Formula  Symmetry  Case  Method  V/N [Å3/atom]
AlGa2N3  Cm  (100) biaxial strain, ε = -3%  PBE  11.0